Within ωB97X-D3(BJ), the gas-phase oxidative addition RhCl(CO) + HF → RhHClF(CO) is found to have a F-H distance (broken bond, in the product) of 2.57 Å, a F-H Mayer bond order (broken bond, in the product) of 0.00, a Rh-F distance (new bond in the product) of 1.92 Å, a Rh-F Mayer bond order (new bond in the product) of 0.69, a Rh-H distance (new bond in the product) of 1.49 Å and a Rh-H Mayer bond order (new bond in the product) of 0.91.